r²SCAN+rVV10 predicts that FeAl2Se4 in P-3m1 has a thermal-conductivity-weighted median phonon mean free path at 300 K from r2SCAN BTE calculations of 26.5 nm and a four-phonon scattering rate of heat-carrying phonons normalized to their total rate at 300 K (Boltzmann equation, r2SCAN functional) of 12.5 %.

r2SCAN meta-GGA gives GaMnCuS3 in Cm a thermal-conductivity-weighted median phonon mean free path at 300 K from r2SCAN BTE calculations of 128.1 nm and a four-phonon scattering rate of heat-carrying phonons normalized to their total rate at 300 K (Boltzmann equation, r2SCAN functional) of 17.0 %.

r2SCAN meta-GGA predicts that orthorhombic gadolinium orthoaluminate has a thermal-conductivity-weighted median phonon mean free path at 300 K from r2SCAN BTE calculations of 82.9 nm and a four-phonon scattering rate of heat-carrying phonons normalized to their total rate at 300 K (Boltzmann equation, r2SCAN functional) of 5.0 %.

r2SCAN meta-GGA predicts that SnBeAg2Te4 in I-42m has a thermal-conductivity-weighted median phonon mean free path at 300 K from r2SCAN BTE calculations of 63.8 nm and a four-phonon scattering rate of heat-carrying phonons normalized to their total rate at 300 K (Boltzmann equation, r2SCAN functional) of 22.7 %.

r2SCAN meta-GGA predicts that Pt2Gd7Te2 in Imm2 has a thermal-conductivity-weighted median phonon mean free path at 300 K from r2SCAN BTE calculations of 15.3 nm and a four-phonon scattering rate of heat-carrying phonons normalized to their total rate at 300 K (Boltzmann equation, r2SCAN functional) of 13.6 %.

r2SCAN meta-GGA predicts that Ir2RuTe6 in C2/m has a thermal-conductivity-weighted median phonon mean free path at 300 K from r2SCAN BTE calculations of 64.3 nm and a four-phonon scattering rate of heat-carrying phonons normalized to their total rate at 300 K (Boltzmann equation, r2SCAN functional) of 5.1 %.

r²SCAN+rVV10 predicts that ZrSnO3 in R-3 has a thermal-conductivity-weighted median phonon mean free path at 300 K from r2SCAN BTE calculations of 117.2 nm, a mean κ_lat at 300 K with no phonon–isotope scattering (r2SCAN phonon BTE) of 11.01 W m-1 K-1 and a four-phonon scattering rate of heat-carrying phonons normalized to their total rate at 300 K (Boltzmann equation, r2SCAN functional) of 5.7 %.

r2SCAN meta-GGA predicts that AlGd3O6 in Cmc21 has a thermal-conductivity-weighted median phonon mean free path at 300 K from r2SCAN BTE calculations of 58.1 nm and a four-phonon scattering rate of heat-carrying phonons normalized to their total rate at 300 K (Boltzmann equation, r2SCAN functional) of 6.0 %.

r2SCAN meta-GGA predicts that Ca2VO3 in P-3m1 has a thermal-conductivity-weighted median phonon mean free path at 300 K from r2SCAN BTE calculations of 33.5 nm and a four-phonon scattering rate of heat-carrying phonons normalized to their total rate at 300 K (Boltzmann equation, r2SCAN functional) of 6.7 %.

r2SCAN meta-GGA gives BaGa12O19 (barium hexagallate) in P63mc a thermal-conductivity-weighted median phonon mean free path at 300 K from r2SCAN BTE calculations of 19.7 nm and a four-phonon scattering rate of heat-carrying phonons normalized to their total rate at 300 K (Boltzmann equation, r2SCAN functional) of 5.3 %.

r2SCAN meta-GGA predicts that wurtzite-stannite HgCu2SiS4 has a thermal-conductivity-weighted median phonon mean free path at 300 K from r2SCAN BTE calculations of 88.1 nm, a mean κ_lat at 300 K with no phonon–isotope scattering (r2SCAN phonon BTE) of 1.45 W m-1 K-1 and a four-phonon scattering rate of heat-carrying phonons normalized to their total rate at 300 K (Boltzmann equation, r2SCAN functional) of 25.0 %.

r2SCAN meta-GGA predicts that CrAlCa2O5 in Ima2 has a thermal-conductivity-weighted median phonon mean free path at 300 K from r2SCAN BTE calculations of 24.7 nm and a four-phonon scattering rate of heat-carrying phonons normalized to their total rate at 300 K (Boltzmann equation, r2SCAN functional) of 12.5 %.